| crystal | symmetry | case | method | remark | log10 of the vacancy-to-host-atom ratio at which half of the helium is trapped at 100 °C | log10 of the vacancy-to-host-atom ratio at which half of the helium is trapped at 400 °C | log10 of the vacancy-to-host-atom ratio at which half of the helium is trapped at 800 °C |
|---|---|---|---|---|---|---|---|
| orthorhombic TiSi<sub>2</sub> | Fddd, no. 70 | V_Ti–He complex | DFT-r2SCAN | not checked against measurements | -36.7 | -20.2 | -12.5 |
| cubic RuAl | Pm-3m, no. 221 | V_Ru–He complex | r2SCAN+rVV10 on rescaled r2SCAN geometries | not checked against measurements | -42.5 | -23.5 | -14.8 |
| cubic Ni | Fm-3m, no. 225 | He bound to a monovacancy, FM spin configuration | PBEsol on rescaled RPBE geometries | not checked against measurements | -36.4 | -20.0 | -12.4 |
| cubic Rh | Fm-3m, no. 225 | He bound to a monovacancy | RPBE on rescaled r2SCAN geometries | not checked against measurements | -46.4 | -25.4 | -15.6 |
| tetragonal CuAl<sub>2</sub> | I4/mcm, no. 140 | V_Al–He complex | DFT-r2SCAN | not checked against measurements | -19.3 | -10.9 | -7.1 |
| cubic Al<sub>3</sub>Sc | Pm-3m, no. 221 | V_Sc–He complex | DFT-r2SCAN | not checked against measurements | -31.8 | -18.0 | -11.7 |